| formula | theory | remark | energy change on moving the defect from bulk RhAl to the boundary (negative if energetically favourable) [eV] |
|---|---|---|---|
| Al SIA diffusion along the Σ3(111)[1$\bar{1}$0] STGB of CsCl-type RhAl | RPBE | not checked against measurements | -6.14 |